Compound & System & Theory & Closest Zn···Zn contact within the cluster [Å] & Minimum distance to surface Se atoms [Å] & Cluster charge by Bader (QTAIM) partitioning [e] & net spin magnetisation of the cluster by Hirshfeld partitioning [μB] & Adhesion energy of the cluster to the support, without cluster relaxation energy (positive = attractive) [eV] \\
\hline
Zn2 cluster adsorbed on monolayer WSe$_2$ & most stable of the structures adsorbed flat & r²SCAN+rVV10 & 2.74 & 3.23 & 0.13 & 0.0 & 0.50 \\